{"formula": "CsHO", "sg": "Cmc2_1", "case": "(001) in-plane biaxial strain of -3%", "xc": "r²SCAN", "cell parameter a [Å]": 4.203, "lattice parameter b [Å]": 11.07, "unit-cell parameter c [Å]": 4.656, "ρ_calc [g/cm3]": 4.597, "mean nearest-neighbour (NN) spacing [Å]": 1.613, "min. H–1NN distance [Å]": 0.971}